First-principles data

| Compound | Symmetry | Functional | Total magnetic moment per atom [Bohr magnetons per atom] |
|---|---|---|---|
| BeC$_7$N$_2$ | I$\bar{4}$m2 | DFT-r2SCAN | 0.00 |
| Ag2Se | Pbcm | DFT-r2SCAN | 0.00 |